We ran rev-vdW-DF2 on the band of the rock of CH3 bonded to N (mixed with the antisymmetric deformation of CH3 bonded to N; the highest in wavenumber of 3 such; 3 modes per cell) at the reacting site after the step O-H* + Hf(NMe2)4 → O-Hf(NMe2)3* + HNMe2 on fully passivated Ge(100)-2×1 with one OH on each dimer atom along one side of the row and one H on each along the other (1.3 nm² surface cell) (remark: the product may have lower forms) and found that its intensity-weighted ⟨ν̃_harm⟩ is 1237 cm⁻¹. When the reaction [C4H10O2Si]H* + HfCl4 → [C4H10O2Si]HfCl3* + HCl at a full inhibitor layer of butyltrihydroxysilane (bound by Si(nBu)(OH)3 + H* → SiC4H11O2* + H2O; 2.8 per nm²) on amorphous SiO2 with 4.1 OH per nm² (1.45 nm² cell, gas at 10 Pa) is calculated with transition-state theory on rev-vdW-DF2//r2SCAN+rVV10 (remark: not checked against measurements; one patch of a glass that a learned potential made; the slab has a lower form; with estimated vibrations), the common logarithm of the net per-site reaction rate in s⁻¹ at 150 °C, competition from other reactions ignored is 4.0, the common logarithm of the net per-site reaction rate in s⁻¹ at 250 °C, competition from other reactions ignored is 4.1 and the common logarithm of the net per-site reaction rate in s⁻¹ at 350 °C, competition from other reactions ignored is 4.0. When the aqueous-phase ligand substitution step [Cu(H2O)6]²⁺ + C2H6O2 ⇄ [Cu(C2H6O2)(H2O)5]²⁺ + H2O (ligand, in any protonation state: ethylene glycol) is calculated with ωB97M-V/SMD//B3LYP-D4 with 12 explicit outer waters (remark: this method missed its lab check; the method's mean absolute error on like measurements is 1.8 log units; a species often fell apart among outer waters), the log K for binding at 25 °C is -0.6 and the Δ_rG⦵(25 °C) is 3.5 kJ/mol. We ran DFT-r2SCAN on vacancy-assisted Ti migration in W2N (#141) (substitutional on the W site, paired with V_W) (remark: this method missed its lab check; may be off by 1 eV or more, as the host rearranges round the W vacancy; the host's order may not be its lowest; the ideal crystal is unstable in this method) and found that its Q at fixed vacancy concentration is 5.10 eV.